TiNiPtCu (Pmmm), at 6 GPa / DFT-PBEsol / volume: 12.6 Å³ per atom
La1 Pd1 Si2 (No. 63), biaxial ε$_∥$ = +1.5%, (001) plane / r²SCAN+SOC / theoretical band gap: 0.00 eV
AsNO (I212121) / DFT-PBEsol / hole mass (harmonic mean over directions): 2.145 m_e / shear modulus (Hill average): 26.32 GPa / Young's modulus (Hill average): 64.73 GPa / Poisson's ratio (Hill average): 0.230 / longitudinal speed of sound in a polycrystal: 4.394 km/s
Al1 Mn1 Ni5 (No. 123) / DFT-PBEsol (remark: not the ground state) / volume: 11.8 Å³ per atom
Lu1 S2 (No. 12) / MACE-MPA-0 (machine-learned potential) / shear modulus (Hill average): 31.69 GPa / Young's modulus (Hill average): 83.81 GPa / Poisson's ratio (Hill average): 0.322 / longitudinal speed of sound in a polycrystal: 4.469 km/s / transverse speed of sound in a polycrystal: 2.288 km/s / elastic Debye temperature: 272.9 K
Fe6Ga2N (P4/mmm) / SevenNet-l3i5 (machine-learned potential) / shear modulus (Hill average): 56.68 GPa / Young's modulus (Hill average): 155.1 GPa / elastic constant C11: 315.9 GPa / elastic constant C12: 141.0 GPa / elastic constant C13: 169.0 GPa / elastic constant C33: 206.5 GPa
Ge1 O2 Pt1 (No. 129) / SCAN / density of states within about 0.2 eV of the Fermi level: 0.582 states/eV per atom
Ga1 Ni1 V1 (No. 194) / DFT-PBEsol / lowest optical phonon at the zone centre (negative if imaginary): 83.99 cm⁻¹
TiCoPtZn (F-43m), on the lattice of TiCoNiZn / LDA (VWN) / density of states within about 0.2 eV of the Fermi level: 0.715 states/eV per atom / mean Fermi velocity: 2.900 10⁵ m/s / spin polarisation near the Fermi level: 2.22 % / largest spin moment on one atom: 0.431 μB
Al1 Hf1 Ni1 (No. 189), [1-100] axis strained uniaxially by -1.2% / DFT-PBEsol (remark: doubtful) / energy relative to the unstrained cell: 0.884 meV/atom
Ag1 I3 (No. 166), at 3 GPa / CAM-B3LYP / theoretical band gap: 3.09 eV
ScIr2Cd (Fm-3m) / DFT (LDA) / elastic constant C44: 117.6 GPa / Poisson's ratio (Hill average): 0.344 / longitudinal speed of sound in a polycrystal: 4.646 km/s / transverse speed of sound in a polycrystal: 2.266 km/s / elastic Debye temperature: 302.1 K